Computed values

With r²SCAN+rVV10, we obtain for Re on Mg(0001) in pseudomorphic registry (2 monolayers) a work function of 4.84 eV, a shortest distance from the first layer to substrate Mg of 2.94 Å, a magnitude of the top layer's Hirshfeld spin moment per atom of 0.00 μB and a top layer's d-band centre relative to the Fermi level of -1.23 eV.
Calculations on an overlayer of CH<sub>3</sub> on Si-terminated CoSi<sub>2</sub>(111) (surface cell area 1.12 nm²) with rev-vdW-DF2 (remark: lies above a mixture of thinner and denser layers in rev-vdW-DF2) yield a work function (3.6 per nm²) of 4.43 eV and a mean Bader charge per adsorbate (3.6 per nm²) of -0.61 e.
Calculations on single Ag atom on freestanding pristine monolayer TiS<sub>2</sub> in the 1T phase (adatom binding site, substrate supercell of 48 atoms) with r²SCAN+rVV10 yield a work function (on the atom's side) of 5.16 eV.
With r²SCAN+rVV10, we obtain for pseudomorphic Co on Re(0001) (3 monolayers) a work function of 4.38 eV, a shortest distance from the first layer to substrate Re of 2.62 Å, a Bader charge per atom of the first layer of 0.01 e, a magnitude of the top layer's Hirshfeld spin moment per atom of 2.05 μB and a top layer's d-band centre relative to the Fermi level of -1.92 eV.
Calculations on clean Ru(10-10) (0.92 nm² surface cell) with RPBE//r²SCAN+rVV10 (remark: r2SCAN+rVV10's magnetism here may be an artefact) yield a work function of 4.57 eV.
Calculations on an adlayer of C6H6 on Mo/N-terminated β-Mo2N(001) (1.62 nm² cell) with rev-vdW-DF2 yield a work function (0.6 per nm²) of 3.94 eV, a mean Bader charge per adsorbate (0.6 per nm²) of -0.85 e, a work function (1.2 per nm²) of 3.83 eV, a mean Bader charge per adsorbate (1.2 per nm²) of -0.87 e, a work function (1.9 per nm²) of 3.79 eV and a mean Bader charge per adsorbate (1.9 per nm²) of -0.89 e.
Calculations on a free-standing 0.61 nm diameter [0001] nanowire of WC [P-6m2] (8 atoms per repeat, as W4C4) with RPBE on rescaled r²SCAN geometries (remark: this method missed its lab check on elements' work functions; partly reconstructed from the ideal cut) yield a work function of 4.59 eV.
Calculations on adsorbed PF<sub>3</sub> on the Al/Rh-terminated (110) surface of RhAl (surface cell area 1.01 nm²) with rev-vdW-DF2 (remark: a forced packing, past saturation) yield a work function (6.9 per nm²) of 5.19 eV, a mean Bader charge per adsorbate (6.9 per nm²) of -0.07 e, a work function (7.9 per nm²) of 5.09 eV and a mean Bader charge per adsorbate (7.9 per nm²) of -0.19 e.
With rev-vdW-DF2//r²SCAN+rVV10, we obtain for initially bare RuAl(110), after adsorbing 1.0 F per nm² (1.00 nm² cell) (remark: r2SCAN+rVV10 missed its lab check on level shifts; r2SCAN+rVV10's magnetism here may be an artefact) a work function of 5.07 eV and a change in work function from the unmodified surface of 0.14 eV.
With r²SCAN+rVV10, we obtain for a single Fe atom on free-standing graphene with a double vacancy in its 555-777 reconstruction (adatom binding site, substrate supercell of 70 atoms) a work function (on the atom's side) of 4.08 eV.
Calculations on hydrogen adatom layer on the aluminum-terminated Al<sub>3</sub>Ti(110) surface (surface cell area 1.4 nm²) with rev-vdW-DF2 yield a work function (15.0 per nm²) of 4.16 eV, a mean Bader charge per adsorbate (15.0 per nm²) of -0.78 e, a work function (17.1 per nm²) of 4.11 eV, a mean Bader charge per adsorbate (17.1 per nm²) of -0.78 e, a work function (21.4 per nm²) of 4.34 eV and a mean Bader charge per adsorbate (21.4 per nm²) of -0.78 e.
With rev-vdW-DF2, we obtain for layer of F adatoms on the (110) surface of CoAl with mixed Al-Co termination (surface cell area 0.91 nm²) (remark: the surface itself rearranges; the program warned about an electronic state) a work function (11.0 per nm²) of 5.47 eV, a mean Bader charge per adsorbate (11.0 per nm²) of -0.87 e, a work function (13.2 per nm²) of 5.61 eV and a mean Bader charge per adsorbate (13.2 per nm²) of -0.86 e.
With rev-vdW-DF2, we obtain for an adlayer of atomic W on Si-terminated tetragonal WSi2(112) (1.24 nm² cell) a work function (0.8 per nm²) of 4.47 eV, a mean Bader charge per adsorbate (0.8 per nm²) of -0.07 e, a work function (17.7 per nm²) of 4.68 eV, a mean Bader charge per adsorbate (17.7 per nm²) of 0.03 e, a work function (19.3 per nm²) of 4.42 eV and a mean Bader charge per adsorbate (19.3 per nm²) of 0.02 e.
Calculations on a layer of adsorbed CH<sub>3</sub>O on Si-terminated hexagonal MoSi<sub>2</sub>(10-11) (surface cell area 1.07 nm²) with rev-vdW-DF2 yield a work function (0.9 per nm²) of 4.50 eV, a mean Bader charge per adsorbate (0.9 per nm²) of -0.79 e, a work function (1.9 per nm²) of 4.00 eV, a mean Bader charge per adsorbate (1.9 per nm²) of -0.80 e, a work function (2.8 per nm²) of 3.56 eV and a mean Bader charge per adsorbate (2.8 per nm²) of -0.81 e.
With rev-vdW-DF2, we obtain for homoatomic Cu adatoms on the copper (111) surface (surface cell area 0.9 nm²) (remark: lies above a mixture of thinner and denser layers in rev-vdW-DF2) a work function (11.1 per nm²) of 4.68 eV, a mean Bader charge per adsorbate (11.1 per nm²) of -0.02 e, a work function (13.3 per nm²) of 4.79 eV, a mean Bader charge per adsorbate (13.3 per nm²) of -0.02 e, a work function (15.5 per nm²) of 4.88 eV and a mean Bader charge per adsorbate (15.5 per nm²) of -0.02 e.
With r²SCAN+rVV10, we obtain for Ti on Au(110) in pseudomorphic registry (2 monolayers) a work function of 3.50 eV, a shortest distance from the first layer to substrate Au of 2.78 Å, a Bader charge per atom of the first layer of 0.76 e, a magnitude of the top layer's Hirshfeld spin moment per atom of 1.71 μB and a top layer's d-band centre relative to the Fermi level of 1.08 eV.
Calculations on an isolated 1.91 nm thick (110) slab of AlIr [Pm-3m] (9 ML thick) with RPBE on rescaled r²SCAN geometries (remark: this method missed its lab check on elements' work functions) yield a work function of 4.91 eV.
Calculations on the (110) facet of CsCl-type RuSi, Ru/Si-terminated, with adsorbed NH<sub>2</sub> (surface cell area 0.97 nm²) with rev-vdW-DF2 yield a work function (14.4 per nm²) of 3.16 eV and a mean Bader charge per adsorbate (14.4 per nm²) of -0.61 e.
Calculations on bare TaN(100) in the cubic structure following fluorine adsorption, 2.6 × 10¹⁴ cm⁻² F added (0.77 nm² surface cell) with RPBE//r²SCAN+rVV10 (remark: the starting surface has a lower form) yield a work function of 4.18 eV and a change in work function from the unmodified surface of 1.24 eV.
With rev-vdW-DF2, we obtain for Rh(211) slab with a SiCl adsorbate layer (surface cell area 1.07 nm²) a work function (5.6 per nm²) of 5.56 eV, a mean Bader charge per adsorbate (5.6 per nm²) of 0.63 e, a work function (7.5 per nm²) of 5.48 eV, a mean Bader charge per adsorbate (7.5 per nm²) of 0.66 e, a work function (9.4 per nm²) of 5.34 eV and a mean Bader charge per adsorbate (9.4 per nm²) of 0.67 e.
With r2SCAN meta-GGA, we obtain for an isolated 0.71 nm thick (111) slab of Al<sub>3</sub>Sc [Pm-3m] (3 atomic planes, ordered array of 3.5 H adatoms per nm² on the upper surface) (remark: this method missed its lab check on elements' work functions) a work function (mean of the top and bottom faces) of 4.21 eV.
With r2SCAN meta-GGA, we obtain for an isolated 0.73 nm thick (111) slab of Mo [Im-3m] (8 atomic planes, ordered array of 5.8 F adatoms per nm² on the upper surface) (remark: this method missed its lab check on elements' work functions) a work function (mean of the top and bottom faces) of 4.32 eV.
With PBEsol on rescaled r²SCAN geometries, we obtain for a freestanding NW (wire axis ∥ [110], D = 2.66 nm) of Al [Fm-3m] (99-atom repeat unit) (remark: this method missed its lab check on elements' work functions) a work function of 4.15 eV.
Calculations on pseudomorphic Pt on bare TiN(111), ending in Ti (3 monolayers) with r²SCAN+rVV10 (remark: the slab's magnetism may be an artefact) yield a work function of 5.68 eV, a shortest distance from the first layer to substrate Ti of 2.67 Å, a Bader charge per atom of the first layer of -0.67 e, a magnitude of the top layer's Hirshfeld spin moment per atom of 0.44 μB and a top layer's d-band centre relative to the Fermi level of -2.04 eV.